crystal  space group  system  method  remark  formation energy [eV]
SnGe11Si4  P1, #1  neutral vacant Si site (site 2 of 4), 32-atom cell, μi = μi(pure element)  DFT-PBEsol  -  2.51
Ca2Pd3Sn2  R3m, #160  neutral vacant Sn site (11-fold site), 28-atom cell, μi = μi(pure element)  vdW-DF-C09  doubtful: it includes the strain energy of another functional's geometry  1.90
Mg2In3  R-3m, #166  neutral vacant In site (next to 9 In and 3 Mg), supercell of 35 atoms, under indium-rich conditions  TM  doubtful: it includes the strain energy of another functional's geometry  0.83
LiBa5Nb4O15  R-3m, #166  neutral vacant Ba site (site 1 of 3), 25-atom cell, μi = μi(pure element)  DFT-HSE06  doubtful: it includes the strain energy of another functional's geometry  7.08
HgCrF6  R-3, #148  neutral vacant Cr site, 32-atom cell, μi = μi(pure element)  DFT-r2SCAN  -  14.22
Sr7H12Br2  P-6  neutral H vacancy (14-fold site), 63-atom cell, from the pure elements  DFT-r2SCAN  -  1.27
Ag2Cu3NiSn2  Pmm2, #25  neutral Cu-on-Sn antisite defect (site 1 of 2), 32-atom cell, μi = μi(pure element)  DFT-HSE06  doubtful: it includes the strain energy of another functional's geometry  0.60
Y8PSe4S3  R-3m, #166  neutral vacant S site, 32-atom cell, μi = μi(pure element)  BEEF-vdW  doubtful: it includes the strain energy of another functional's geometry  4.44
Ru2CoCu  P-6m2, #187  neutral Ru-on-Cu antisite defect, 36-atom cell, μi = μi(pure element)  MACE-MPA-0 (machine-learned potential)  -  0.05
ZrNi3Ge2  P63/mmc, #194  neutral vacant Ni site (7-fold site), 36-atom cell, μi = μi(pure element)  DFT-r2SCAN  -  0.81
Nb6C3N  R3, #146  neutral vacant C site (site 2 of 3), 40-atom cell, μi = μi(pure element)  r²SCAN+D3(BJ)  -  1.63
KCr3S5  C2/m  neutral S vacancy (site 4 of 5), 36-atom cell, from the pure elements  optB88-vdW  not the ground state; doubtful: it includes the strain energy of another functional's geometry  3.25
AgCuS6  P-1  neutral Ag-on-Cu antisite, 32-atom cell, from the pure elements  HSE06+D3(BJ)  doubtful: it includes the strain energy of another functional's geometry  0.37
YAg7Al5  C2, #5  neutral Ag-on-Al antisite defect (site 3 of 3), 26-atom cell, μi = μi(pure element)  DFT-r2SCAN  -  0.37
wurtzite BP  -  neutral P self-interstitial, supercell of 36 atoms, under boron-rich conditions  DFT-r2SCAN  -  9.07
HfTiZnGa  I-4m2, #119  neutral Zn-on-Ti antisite defect, 32-atom cell, μi = μi(pure element)  AM05  doubtful: it includes the strain energy of another functional's geometry  0.63
Ta3CSe3  -  neutral vacant Ta site in a sheet, 28-atom cell, μi = μi(pure element)  DFT-r2SCAN  -  3.65
CuZn2GaSe4  R3m, #160  neutral vacant Zn site (site 2 of 2), 32-atom cell, μi = μi(pure element)  PET-MAD-S 1.6 (machine-learned potential)  -  0.57
Zr2Nb2Pd  I4/mmm, #139  neutral Zr-on-Pd antisite defect, 25-atom cell, μi = μi(pure element)  DFT-PBEsol  -  2.25
Hf5Ru6Sn  Immm, #71  neutral vacant Ru site (14-fold site), 24-atom cell, μi = μi(pure element)  DFT-HSE06  doubtful: it includes the strain energy of another functional's geometry  2.83
MgZnO2  Pmm2, #25  neutral vacant O site (site 2 of 6), 32-atom cell, μi = μi(pure element)  vdW-DF-cx  doubtful: it includes the strain energy of another functional's geometry  4.50
Na2TlInS4  P2/m  neutral Tl vacancy, 32-atom cell, from the pure elements  N12  doubtful: it includes the strain energy of another functional's geometry  4.19
Hf3TaRu2  P4/mmm, #123  neutral Ru-on-Ta antisite defect, 24-atom cell, μi = μi(pure element)  DFT-HSE06  doubtful: it includes the strain energy of another functional's geometry  -1.14
Ag2Zn7  P-31m  neutral Ag vacancy, 27-atom cell, Zn-rich  DFT (LDA)  doubtful: it includes the strain energy of another functional's geometry  1.62